First-principles data

With r²SCAN, we obtain for Cd₄ZnSe₃STe (C2) (C2 order with 40% unlike pairs) a calculated energy band gap of 0.94 eV.
Calculations on Hf₂Ag₂ZnF₁₄ (C2/m) (at 5 GPa) with GGA-PBEsol yield a calculated energy band gap of 0.37 eV.